Task: estimate the DD-PBE0 result for O-site F in amorphous Ga-Zn mixed oxide ([Ga]:[Zn] = 1:1) (mean over sites, Fermi level at the conduction band minimum, against ½F2 and ½O2) (remark: a learned potential made the glass; not checked against measurements; some of its traps are shallow in r2SCAN, and may ionise in a larger cell).
Answer: formation energy (charge -1) -0.11 eV

Q: What does HSE give for a silicon vacancy complexed with silicon-site phosphorus (VSi–PSi) in beta-SiC (3C polytype, charge -1, spin 1, about Cs symmetry, nucleus: Si with 4 C at 1.82 to 1.92 Å, 1.82 Å from the atom with the most spin, mean of 2 alike) (remark: the isotropic part lacks core polarization)?
A: The principal ²⁹Si hyperfine value (smallest in size) is 11.5 MHz, the principal ²⁹Si hyperfine value (middle in size) is 12.5 MHz and the principal ²⁹Si hyperfine value (largest in size) is 13.2 MHz.

Task: estimate the HSE06 on r²SCAN geometries result for an O atom (bonded to 2 Ga and 1 Zn; 3.68 Å from the defect) at an O vacancy holding two H (charge +2; as one H on metal and a hydroxyl; the missing O was bonded to 1 In, 1 Ga and 1 Zn; nearest metals Zn at 1.9 Å, Ga at 2.1 Å, In at 2.9 Å, Ga at 3.3 Å and Ga at 3.3 Å) in amorphous In-Ga-Zn oxide (In:Ga:Zn = 1:2:1) (remark: such values missed their lab check; a learned potential made the glass).
Answer: quadrupole coupling C_Q of ¹⁷O 5.75 MHz

Task: estimate the RPBE+D4 result for Mn diffusion along the coincidence interface of Cu(111) with two sheets of 2H-MoS2 (matched at 19:12 surface cells, rotated by 6.6°, MoS2 strained by -0.2% and -0.2%) (remark: the same calculation in r2SCAN missed its lab check; an idealized interface).
Answer: segregation energy from its most stable site in bulk Cu (negative if bound) -0.08 eV

Q: What does r²SCAN give for an O atom (of a hydroxyl; neighbours Zn at 1.98 Å (which has 4 O), Zn at 2.07 Å (5 O), Zn at 2.40 Å (5 O); H at 0.977 Å; 0.98 Å from the defect) at interstitial H (charge +1; as a hydroxyl; nearest metals Zn at 2.4 Å, Zn at 2.5 Å, Zn at 2.6 Å, Zn at 2.8 Å and Zn at 2.8 Å) in amorphous oxide of Ga and Zn in the atomic ratio 1:5 (remark: such values missed their lab check; a learned potential made the glass; the sign means little, as η is near 1)?
A: The quadrupole coupling C_Q of ¹⁷O is 5.23 MHz and the field-gradient asymmetry η is 0.97.

Task: estimate the TASK result for O-vacancy defect near the interface between HfO2 and GaAs(110) (4.2 Å into the amorphous HfO2 from interface 1, the upper (110) face of GaAs against HfO2, at a site bonded to 4 Hf) (remark: one site in one model; includes a wider rearrangement of the stack; not converged with the cell's size; the same calculation in HSE06 missed its lab check).
Answer: effective correlation energy U (charge 0) 0.98 eV

Task: estimate the r²SCAN ΔSCF on r²SCAN+rVV10 geometries result for an N atom (bonded to 2 C and Ta; N-C 1.45 to 1.46 Å, N-Ta 1.94 Å; one of 2 alike) of intact adsorbed Ta(NMe2)5 on fluorinated (-111) face of monoclinic-phase HfO2 carrying 18.3 fluorine atoms per square nanometer (coverage 0.76 per nm²) (remark: its lab check passed, but had no case like this; the surface is metastable, as it has a lower form; a bond of the surface opens).
Answer: core-level N 1s binding energy (from the vacuum level of the adsorbate-free surface, calibrated to one measured line) 406.45 eV

Q: What does LDA on rescaled PBEsol geometries give for a kink in a ledge lying along [1-10] on the (110) surface plane of Rh (space group Fm-3m, no. 225) (unreconstructed, from the vicinal (15 17 -3) surface with kinks 8.0 Å apart and terraces 10.1 Å wide) (remark: the same calculation in r2SCAN+rVV10 missed its lab check; not converged with the slab's thickness or the k-mesh)?
A: The mean distance between thermal kinks (estimated at 25 °C for independent kinks) is 14000 nm, the mean distance between thermal kinks (estimated at 200 °C for independent kinks) is 200 nm and the mean distance between thermal kinks (estimated at 400 °C for independent kinks) is 23 nm.

Q: What does PBEsol on HSE06 geometries give for aluminum-site zinc complexed with aluminum-site silicon (ZnAl–SiAl) in alpha-Al2O3 (space group R-3c, no. 167) (charge +1, spin 1/2, about C1 symmetry, nucleus: Al with 6 O at 1.85 to 1.97 Å, 1.86 Å from the atom with the most spin) (remark: the isotropic part lacks core polarization)?
A: The isotropic ²⁷Al hyperfine coupling a is -8.41 MHz and the axial ²⁷Al hyperfine coupling b (A∥ = a + 2b) is -0.44 MHz.

Q: What does ωB97X-D3(BJ) give for the transition state of the gas-phase ligand exchange MoCp2Cl2 + Al(CH3)3 → Mo(CH3)Cp2Cl + Al(CH3)2Cl (singlet path) (remark: spin-contaminated)?
A: The magnitude of the imaginary frequency is 40 cm-1, the total Hirshfeld charge on the first reactant's atoms is 0.47 e and the magnitude of the net spin population on the first reactant's atoms is 0.00.

Task: estimate the LAK on r²SCAN geometries result for an O atom (bonded to 1 In and 2 Ga; to 1 In and 3 Ga without the defect; 2.60 Å from the defect) at an O vacancy holding one H (charge -1; as H on metal; the missing O was bonded to 1 In, 2 Ga and 1 Zn; nearest metals Zn at 1.6 Å, Ga at 2.0 Å, Ga at 2.1 Å, In at 2.5 Å and Ga at 2.9 Å) in amorphous indium gallium zinc oxide with an atomic ratio of In:Ga:Zn = 2:3:1 (remark: such values missed their lab check; a learned potential made the glass; it may ionize in a larger cell; metals trap two of the electrons, and in HSE06 such forms are almost never as stable as charge +1).
Answer: quadrupole coupling C_Q of ¹⁷O -4.58 MHz

Q: What does r²SCAN give for O trapped at a vacancy of P in MoP (space group P-6m2) (O next to 3 Mo, including the vacancy's formation, O taken from O2 gas, removed P referred to the pure element) (remark: not checked against measurements)?
A: The solution energy (without zero-point energy) is 0.70 eV and the solution energy (with zero-point energy) is 0.72 eV.